Calculated properties

compound  case  theory  remark  widest pinhole diameter upon removal of the most weakly adsorbed molecule [Å]  van der Waals surface coverage  maximum opening diameter [Å]  mean vertical distance from the surface to the molecules' topmost atoms [Å]
bare Ru(10-10)  full inhibitor layer of butanethiol (bound by BuSH → C4H9S* + ½ H2), 0.92 nm² cell, 6.5 molecules per nm²  r²SCAN+rVV10  its electronic state is in doubt  1.0  1  0.1  7.5
clean Cu(111)  full inhibitor layer of isopropanol (bound by iPrOH → C3H7O* + ½ H2), 3.4 molecules per nm² in a 1.48 nm² surface cell  r²SCAN+rVV10  -  3.7  0.80  2.2  4.3